Simulation summary

r2SCAN+rVV10 gives the band of the umbrella of CH3 bonded to Si (3 modes per cell) at the reacting site after the step O-H* + SiMe3(NMe2) → O-SiMe3* + HNMe2 on amorphous HfO2 surface model (OH coverage = 6.7 nm⁻²) (lateral cell size 1.2 nm²) (remark: not checked against measurements; one small patch, and a learned potential made the glass; the product may have lower forms) an IR band intensity per simulation cell (electric field along the surface normal) of 35 km/mol.